Simulation summary

DFT-LDA gives the (001) Cs2IrOCl5 surface [Cmcm] (film thickness 8.6 Å) an ionization potential of 5.96 eV.